Computed values

Crystal; Symmetry; Method; Remark; Top optical phonon [cm⁻¹]
Sr2Ba2P2O; I4/mmm, #139; PBEsol; without LO-TO splitting; 342